Computed values

- gas-phase H2S activation by RhCl3 through oxidative addition to yield RhH(SH)Cl3: transition-state theory with Eckart tunneling on ωB97M-V//ωB97X-D3(BJ) (remark: this method missed its lab check on rates; a ground state's spin is unsure; needs a change of spin, so may be far slower; another path, which needs no crossing of spins, may set the rate; may be far slower at low pressure) log10 of the per-collision reaction efficiency for the triplet channel at 100 °C in the high-pressure limit -8.6, log10 of the per-collision reaction efficiency for the triplet channel at 200 °C in the high-pressure limit -7.6, log10 of the per-collision reaction efficiency for the triplet channel at 300 °C in the high-pressure limit -6.9, log10 of the per-collision reaction efficiency for the triplet channel at 400 °C in the high-pressure limit -6.3